Computed values

| crystal | space group | system | method | remark | result |
|---|---|---|---|---|---|
| bimolecular gas-phase exchange WH<sub>3</sub>Cl<sub>2</sub> + AlH<sub>3</sub> → WH<sub>4</sub>Cl + AlH<sub>2</sub>Cl | - | - | transition-state theory with Eckart tunneling on PBE0-D3(BJ)//ωB97X-D3(BJ) | not checked against measurements; in ωB97M-V at 300 °C it's limited by collisions, so only an upper bound; one step's saddle wasn't found in DFT; part of the path wasn't followed, so the barrier may be higher; overstated, as the saddle lies below the reactants; the pair may be trapped as a complex; strong spin-orbit coupling is left out | base-10 logarithm of the limiting high-pressure rate constant k<sub>∞</sub> in cm³ molecule⁻¹ s⁻¹ at 100 °C -9.4; base-10 logarithm of the limiting high-pressure rate constant k<sub>∞</sub> in cm³ molecule⁻¹ s⁻¹ at 200 °C -9.3; base-10 logarithm of the limiting high-pressure rate constant k<sub>∞</sub> in cm³ molecule⁻¹ s⁻¹ at 300 °C -9.3; base-10 logarithm of the limiting high-pressure rate constant k<sub>∞</sub> in cm³ molecule⁻¹ s⁻¹ at 400 °C -9.3 |
| Ru(10-10) surface carrying 17.4 adsorbed fluorine atoms per nm², with no termination before adsorption | - | removal of one surface atom as RuF3(g), surface area of 0.92 nm² per cell | RPBE//r2SCAN+rVV10 | not checked against measurements; a rebuilt layer, which a real surface needn't reach; an upper bound; its electronic state is in doubt; r2SCAN+rVV10's magnetism here may be an artefact | lowest-energy removal cost among the sites examined, any ligands taken off the surface 1.38 eV |
| zinc blende SiGe | F-43m | point defect Cu<sub>Si</sub>, an ordered alloy, charge -3, atom: Cu with 4 Ge at 2.29 Å, part of the defect | PBEsol ΔSCF on r2SCAN geometries | such values missed their lab check, which had only other elements; one k-point can split like atoms by about 0.3 eV; less sure, as charge may have moved towards the hole | Cu 2p core-level binding energy shift relative to interstitial Cu in charge state +1 -2.09 eV |
| amorphous In-Ga-Zn oxide (In:Ga:Zn = 2:1:2) | - | O atom (of a hydroxyl; neighbours Ga at 1.86 Å (which has 4 O), Zn at 2.00 Å (4 O); H at 0.975 Å; 0.97 Å from the defect) at interstitial H (charge +1; as a hydroxyl; nearest metals Ga at 2.4 Å, Zn at 2.4 Å, Ga at 2.9 Å, Zn at 3.0 Å and In at 3.3 Å), 1 eV broadening, energy scale calibrated to ZnO's measured peak | r2SCAN with a full core hole | such values missed their lab check; a learned potential made the glass | O K-edge absorption onset at a cross section of 0.25 Mb 533.92 eV; absorption-weighted mean photon energy ⟨E⟩ at the O K edge from 528 to 548 eV 539.55 eV; energy of the 1st of 3 peaks in the oxygen K-edge X-ray absorption spectrum 536.9 eV; energy of the 2nd of 3 peaks in the O K-edge XANES 543.0 eV; O K-edge absorption peak energy (3rd of 3 peaks) 545.9 eV |
| α-aluminium oxide | - | C<sub>Al</sub>-Zn<sub>Al</sub> associate, charge -1, spin 1/2, about C1 symmetry, nucleus: O with 1 C at 1.36 Å, 1 Zn at 2.02 Å and 2 Al at 2.06 to 2.15 Å, 1.36 Å from the atom with the most spin | PBEsol on HSE06 geometries | - | Fermi contact hyperfine coupling a<sub>iso</sub> of ¹⁷O -11.9 MHz; electron–nuclear dipolar coupling constant T for ¹⁷O (A∥ = A<sub>iso</sub> + 2T) -14.2 MHz; e²qQ/h for ¹⁷O -8.51 MHz; site spin magnetisation (Voronoi-cell integration) 0.079 electrons |
| amorphous In-Ga-Zn oxide (In:Ga:Zn = 2:1:3) | - | H atom (neighbours In at 1.90 Å (which has 5 O), In at 2.06 Å (5 O); nearest O at 2.60 and 2.72 Å) at an O vacancy holding one H (charge 0; as H on metal; the missing O was bonded to 1 In and 2 Zn; nearest metals Zn at 1.9 Å, In at 2.2 Å, Zn at 2.2 Å, In at 2.8 Å and Zn at 3.1 Å) | LAK on r2SCAN geometries | not checked against measurements; a learned potential made the glass; it may ionize in a larger cell; this form is never the stable one in HSE06 | one-third of the trace of the ¹H hyperfine tensor 84.1 MHz; principal value of A(¹H) with the smallest magnitude 80.2 MHz; ¹H hyperfine coupling tensor principal component (intermediate in magnitude) 80.6 MHz; principal value of A(¹H) with the largest magnitude 91.4 MHz |
| a shorted capacitor of polar (Pca21) Hf0.5Zr0.5O2 (001) between O-ended IrO2(100) electrodes | - | 8 cation planes thick, ordered alloy, rutile IrO2 strained to fit the film, abrupt single-domain model, polarization counted from cubic fluorite, with 1/2 O removed for each outermost cation at its top interface, polarized toward the top interface, planes counted from the interface that the polarization points away from | r2SCAN+rVV10 | not checked against measurements; an electrode reconstructed; the film became distorted at an interface | PDOS of cation plane 7 at the Fermi level 0.0025 per eV per cation; PDOS of cation plane 8 at the Fermi level 0.048 per eV per cation |
| amorphous InGa<sub>3</sub>Zn<sub>2</sub>O<sub>8</sub> with an amorphous HfO<sub>2</sub> overlayer | - | In atom (bonded to 4 O at 2.05 to 2.07 Å; 3.0 Å from the defect's centre; 5.4 Å into the amorphous InGa3Zn2O8 from the other interface) at an O vacancy with added 2 H (charge +4; 6.2 Å into the amorphous InGa3Zn2O8 from the interface) in a stack | HSE06 | one small model of the interface; includes a wider rearrangement of the stack; atoms move off their sites; the passivant doesn't stay bonded at the defect | In IAO charge (ground state) 1.23 e |
| wurtzite ZnO | P63mc | Ag on Zn's site next to Li on Zn's site, in its lowest form at each charge | HSE06 | not checked against measurements | lowest principal elastic dipole moment at charge 0 (positive sign: defect expands the lattice) 1.7 eV; median of the three elastic dipole tensor eigenvalues for the defect with charge 0 (positive when the crystal tends to expand) 2.8 eV; elastic dipole tensor, max. principal value (q = 0, > 0 for expansion) 6.5 eV |
| hexagonal lanthanum(III) oxide | - | point defect Sn<sub>La</sub>, overall spin moment 0 μB when the defect charge is +1, 1 μB when it is 0, metastable arrangement when it is +1 | DD-r2SCAN | one charge is never the lowest (negative U); such values missed their lab check | E(q = +1, R<sub>eq</sub> of q = 0) − E(q = +1, R<sub>eq</sub> of q = +1) 1.34 eV; Huang-Rhys parameter for charge state +1, from the relaxed geometry of charge state 0 45; effective mode energy in charge state +1, one-dimensional +1/0 configuration coordinate 25 meV; E(q = 0, R<sub>eq</sub> of q = +1) − E(q = 0, R<sub>eq</sub> of q = 0) 1.52 eV; Huang-Rhys parameter for charge state 0, from the relaxed geometry of charge state +1 48; effective mode energy in charge state 0, one-dimensional +1/0 configuration coordinate 28 meV |
| AlN in the flat-layer P6_3/mmc-type hexagonal structure (planarity imposed), with Ga on 4.17% and Lu on 4.17% of cation sites | - | 0 GPa, Al<sub>44</sub>Ga<sub>2</sub>Lu<sub>2</sub>N<sub>48</sub> quasirandom supercell, single configuration | LDA | not checked against measurements | a 3.303 Å; unit-cell edge c 4.156 Å |
| O_i in a-Ga-Zn-O (Ga:Zn = 2:1) | - | site stable as a peroxide ion at charge 0, where one O sits 1.96 Å from Ga and 2.02 Å from Zn and the other 1.98 Å from Zn and 1.98 Å from Ga | HISS | a learned potential made the glass; not checked against measurements, and a related check on crystals missed; a single hole may be bound too weakly; one site in one model; includes a lasting rearrangement of the glass | (0/-1) defect level below the bottom of the conduction band 1.33 eV; (-1/-2) defect level below the bottom of the conduction band 2.72 eV; acceptor ionization energy (0/-1) 2.75 eV; (-1/-2) defect level above the top of the valence band 1.37 eV |